Calculated properties

Compound & Case & Theory & Bader net charge on the supported cluster (positive = electron-deficient) [e] \\
\hline
In4/MoS$_{2}$ monolayer, freestanding, with 1 in 16 top S atoms vacant & lowest heaped or upright form & r2SCAN+rVV10 & 1.26 \\